DFT (r2SCAN) gives AuCu4Er [F-43m, no. 216] a ħω_p (intraband, unscreened) of 3.80 eV, a lowest plasmon energy of 10.24 eV, a solar absorptance of an opaque sample of 38 %, a fraction of daylight transmitted by a 10-nm-thick film of 25 % and an average interband dielectric loss factor ε″ over the 800–2500 nm band of 37. DFT (r2SCAN) predicts that AuRu2Sc3 [P4/mmm, no. 123] has a shear modulus of 61.7 GPa, a Young's modulus E of 161 GPa, a negative ratio of transverse to axial strain of 0.31, a volumetric mass density of 8.58 g/cm^3, a bulk modulus B of 139 GPa and a universal anisotropy factor A_U of 0.17. DFT (r2SCAN) predicts that Al3Pd5 [Pbam, no. 55] (remark: metallic, and in good metals electrons carry most of the heat) has an electronic thermal conductivity from the Wiedemann–Franz law at 300 K of 33 W/m-K, a B/G of 3.24, a longitudinal sound velocity of 5.27 km s⁻¹, a shear wave velocity of 2.46 km s⁻¹, a mean sound velocity v_m of 2.77 km s⁻¹, a Debye temperature of 340 K and a glass limit of κ_lat of 0.96 W/m-K. DFT (r2SCAN) gives Sr2RhIr2 [Immm] a ρλ along the worst axis of 168 ×10⁻¹⁶ Ω m². hybrid DFT (HSE06) gives Br3Li [R-3m, no. 166] a computed min. direct gap of 2.36 eV, a computed band gap with SOC of 2.00 eV and a computed E_g^dir (with SOC) of 2.18 eV. DFT (r2SCAN) gives Al4ScV2 [I4/mmm, no. 139] an average Bader charge of Sc of 1.45 e, an average Bader charge of V of 0.27 e and an average Bader charge of Al of -0.50 e. r²SCAN+rVV10 gives ordered Na0.5Li1.5PaTe3 [C2/m, no. 12] a nearest-neighbour Li–Te distance of 2.88 Å, a nearest-neighbour Pa–Te distance of 2.94 Å and a nearest-neighbour Na–Te distance of 3.20 Å. r²SCAN+rVV10 gives EuRbS4Si [P212121, no. 19] a computed band gap in the semiconducting spin channel of 3.92 eV. DFT (r2SCAN) gives Ga2MgSn2 [P4/mbm, no. 127] a ΔH_f of 0.09 eV/atom. DFT (r2SCAN) gives BaZn2V2O8 [P-3] a number of electrons in occupied 5p states per Ba atom of 5.9, a centroid of the occupied Ba 5p PDOS (E_VBM = 0) of -10.10 eV, a number of electrons in occupied 3d states per Zn atom of 9.9, a centroid of the occupied Zn 3d PDOS (E_VBM = 0) of -3.91 eV, a number of electrons in occupied 3d states per V atom of 3.0 and a centroid of the occupied V 3d PDOS (E_VBM = 0) of -2.82 eV. r²SCAN+rVV10 gives BaPd2Sb2 [I4/mmm, no. 139] an average interband dielectric loss factor ε″ over the 800–2500 nm band of 17. DFT (r2SCAN) predicts that AlCrO6Pt [P42nm, no. 102] has a Cr NQCC (absolute value) of 22.6 MHz and a highest ν_NQR(Cr) of 12.0 MHz. DFT (r2SCAN) gives ZrNb4Mn5 [P4/mmm] a reflectivity at 450 nm of 58 %, a reflectivity at 550 nm of 57 %, a reflectivity at 633 nm of 59 % and a reflectivity at 650 nm of 59 %. DFT (r2SCAN) gives Sc3IrZn3Ge2 [P-62m] a ρλ along the worst axis of 20.4 ×10⁻¹⁶ Ω m². DFT (r2SCAN) predicts that Nd2O13Te2W2 [P-1, no. 2] has an electron effective mass of 4.60 mₑ. r²SCAN+rVV10 gives C10H21NO7Zn [P-1, no. 2] an effective mass of holes at 18° to the a-axis of 6.1 mₑ and a m*_h (9° off [1−10]) of 23 mₑ. DFT (r2SCAN) gives Ni2Te3 [R-3c, no. 167] a g(E_F) of 0.56 per eV per atom. DFT (r2SCAN) predicts that magnesium aluminate [P3m1, no. 156] has a m_h* (ab plane) of 4.5 mₑ. DFT (r2SCAN) gives HfNi2Ti3 [Cmcm, no. 63] an abs(m_spin) on Ti (SOC) of 0.43 Bohr magnetons and a total m_s (with SOC) of 0.57 μB per formula unit. DFT (r2SCAN) predicts that AuMnNiPd [I-4m2, no. 119] has a number of electrons in occupied 5d states per Au atom of 9.7 and an occupied Au 5d band center relative to the Fermi level of -5.02 eV. r²SCAN shifted to the HSE06 gap+SOC predicts that Ba2F8Po [Imm2, no. 44] has a photon energy at which the direct absorption coefficient reaches 1 μm⁻¹ of 5.32 eV, a computed E_onset − E_g of 0.05 eV, a photon energy at which the direct absorption coefficient reaches 10 μm⁻¹ of 5.40 eV, an optical absorption coefficient for vertical transitions at a wavelength of 589 nm of 0.00 per μm and a maximum theoretical PV efficiency for a 0.5-micrometer-thick absorber (direct absorption only) of 0.0 %. r²SCAN+rVV10 predicts that Cs5F2S4Sb [Amm2, no. 38] has a computed min. direct gap of 2.57 eV and a computed band gap with SOC of 2.57 eV. DFT (r2SCAN) predicts that AsCs2F6Tl [Fm-3m, no. 225] has a number of electrons in occupied 4s states per As atom of 1.8, a centroid of the occupied As 4s PDOS (E_VBM = 0) of -8.43 eV, a number of electrons in occupied 4p states per As atom of 1.2, a centroid of the occupied As 4p PDOS (E_VBM = 0) of -6.66 eV, a number of electrons in occupied 2p states per F atom of 5.6 and a centroid of the occupied F 2p PDOS (E_VBM = 0) of -4.75 eV. DFT (r2SCAN) predicts that Au4Sn3Bi [Cmmm] has a reflectance trough wavelength of 590 nm and a reflectivity at the dip of 79 %. r²SCAN+rVV10 predicts that SbTeY2 [R3m, no. 160] has a g(E_F) of 0.66 per eV per atom. DFT (r2SCAN) gives Ag2CdF8Ga [P2/m, no. 10] a m_h* along [101] of 4.2 mₑ and a b-axis hole mass m_h,b of 6.8 mₑ. DFT (r2SCAN) gives GaNaS4Zn2 [I-42m, no. 121] an energy spacing of the two uppermost valence bands of 0.05 eV. DFT (r2SCAN) predicts that Na4O6TeZn [C2, no. 5] has a nearest-neighbour Te–O distance of 1.95 Å, a nearest-neighbour Zn–O distance of 2.14 Å and a nearest-neighbour Na–O distance of 2.27 Å. DFT (r2SCAN) gives RhRu3Ti4 [Pmmm, no. 47] an electric field gradient V_zz at Rh of 1.70 ×10²¹ V/m² and an electric field gradient asymmetry η at the rhodium nucleus of 0.53. r²SCAN+rVV10 predicts that palladium(II) nitrate [P21/c, no. 14] has a shear modulus of 14.8 GPa, a Young's modulus E of 38.7 GPa, a negative ratio of transverse to axial strain of 0.31, a volumetric mass density of 3.63 g/cm^3, a bulk modulus B of 26.8 GPa and a universal anisotropy factor A_U of 2.8. DFT (r2SCAN) predicts that V6MoRu [Amm2] has an average Bader charge of V of 0.38 e, an average Bader charge of Mo of -0.64 e and an average Bader charge of Ru of -1.64 e. DFT (r2SCAN) gives Sr2Te3O8 [C2/c] a number of electrons in occupied 5s states per Te atom of 1.3, a centroid of the occupied Te 5s PDOS (E_VBM = 0) of -7.75 eV, a number of electrons in occupied 5p states per Te atom of 2.0, a centroid of the occupied Te 5p PDOS (E_VBM = 0) of -3.56 eV, a number of electrons in occupied 2p states per O atom of 5.1 and a centroid of the occupied O 2p PDOS (E_VBM = 0) of -1.91 eV.